Formula	Symmetry	Method	Density of states N(E) averaged over approximately EF ± 0.4 eV [states/eV per atom]
Au6P3Te2Se	Cm, #8	r2SCAN	0.363